First-principles data

| Crystal | Case | Functional | Remark | Arrhenius activation energy E_a with the adsorbed state as initial state, T = 250 °C [eV] | log10 of the surface reaction rate constant relative to the adsorbed state, k in s⁻¹, T = 250 °C | log10 of the back-reaction rate constant in s⁻¹ at 250 °C | log10 γ (γ = reaction probability per collision) at 250 °C |
|---|---|---|---|---|---|---|---|
| SiO2 (amorphous, dried, strained exposed Si, 1.4 free OH/nm²) | reaction AsH3 → AsH2* + H* (with the H going to the surface's O, opening one of the surface's Si-O bonds), surface cell area 1.45 nm², p = 10 Pa | transition-state theory on optB88-vdW//r2SCAN+rVV10 | r2SCAN+rVV10 missed its lab check on sticking probabilities; one patch of a glass that a learned potential made; the slab has a lower form | 0.97 | 3.0 | -4.5 | -9.4 |